Computed values

At the DFT (LDA) level, a sheet of SbGaSe<sub>2</sub>Te (R3m, rhombohedral) (2-layer slab) (remark: doubtful) shows an electronic density of states near the Fermi level (within about 0.2 eV) of 0.170 states/eV per atom.
According to DFT (PBEsol), the Ta<sub>2</sub>NbC<sub>3</sub> (100) surface (C2/m, monoclinic) (d<sub>slab</sub> = 6.7 Å) has an electronic density of states near the Fermi level (within about 0.2 eV) of 0.347 states/eV per atom.
According to DFT (PBEsol), the Nb<sub>2</sub>Mo<sub>3</sub> (100) surface (C2/m, monoclinic) (d<sub>slab</sub> = 19.4 Å) has an electronic density of states near the Fermi level (within about 0.2 eV) of 0.629 states/eV per atom.
At the DFT (PBE) level, the Ta<sub>2</sub>V (110) surface (I4/mmm, tetragonal) (d<sub>slab</sub> = 11.2 Å) shows an electronic density of states near the Fermi level (within about 0.2 eV) of 1.383 states/eV per atom.
At the DFT (LDA) level, HfZrVSe<sub>6</sub> (P3m1, trigonal) shows an electronic density of states near the Fermi level (within about 0.2 eV) of 0.583 states/eV per atom, a near-E<sub>F</sub> spin polarization of 42.74 % and a largest local magnetic moment (spin contribution) of 1.664 μB.
According to DFT (PBE), the (10-10) surface of HfN (P63/mmc) (5.4 Å film) (remark: doubtful) has an electronic density of states near the Fermi level (within about 0.2 eV) of 0.317 states/eV per atom.
According to DFT (PBE), the HfCoNiSi<sub>2</sub> (100) surface (I-4m2, tetragonal) (d<sub>slab</sub> = 5.5 Å) has an electronic density of states near the Fermi level (within about 0.2 eV) of 0.989 states/eV per atom.
At the DFT (LDA) level, the W<sub>3</sub>Mo<sub>2</sub> (010) surface (Fmmm, orthorhombic) (d<sub>slab</sub> = 8.9 Å) shows an electronic density of states near the Fermi level (within about 0.2 eV) of 0.840 states/eV per atom.
According to DFT (PBEsol), the CoB (001) surface (Pnma, orthorhombic) (d<sub>slab</sub> = 5.8 Å) has an electronic density of states near the Fermi level (within about 0.2 eV) of 0.850 states/eV per atom.
According to RPBE, the V<sub>2</sub>RuCoSi<sub>2</sub> (100) surface (Pmn2<sub>1</sub>, orthorhombic) (d<sub>slab</sub> = 5.5 Å) has an electronic density of states near the Fermi level (within about 0.2 eV) of 1.119 states/eV per atom.
According to DFT (r2SCAN), the LaNiBN (001) surface (P4/nmm, tetragonal) (d<sub>slab</sub> = 22.4 Å) has an electronic density of states near the Fermi level (within about 0.2 eV) of 0.496 states/eV per atom.
According to PBE+SOC, the beta-LiPb (110) surface (Pm-3m, cubic) (d<sub>slab</sub> = 22.7 Å) (remark: doubtful) has an electronic density of states near the Fermi level (within about 0.2 eV) of 0.396 states/eV per atom.
At the DFT (PBEsol) level, the (001) surface of MoSi2-type Au2Al (I4/mmm) (17.4 Å film) shows an electronic density of states near the Fermi level (within about 0.2 eV) of 0.265 states/eV per atom.
At the DFT (LDA) level, the (110) surface of Co2FeSi (Fm-3m) (4.0 Å film) shows an electronic density of states near the Fermi level (within about 0.2 eV) of 0.844 states/eV per atom, a near-E<sub>F</sub> spin polarization of -29.99 % and a largest local magnetic moment (spin contribution) of 2.789 μB.
At the DFT (LDA) level, the Mg<sub>3</sub>Au (0001) surface (P6<sub>3</sub>/mmc, hexagonal) (d<sub>slab</sub> = 4.3 Å) shows an electronic density of states near the Fermi level (within about 0.2 eV) of 0.349 states/eV per atom.
According to DFT (PBE), a (0001) film of TaCo<sub>3</sub> (thickness ≈ 10 Å, Al substituted for the outermost Co) has an electronic density of states near the Fermi level (within about 0.2 eV) of 0.703 states/eV per atom, a near-E<sub>F</sub> spin polarization of -24.73 % and a largest local magnetic moment (spin contribution) of 0.351 μB.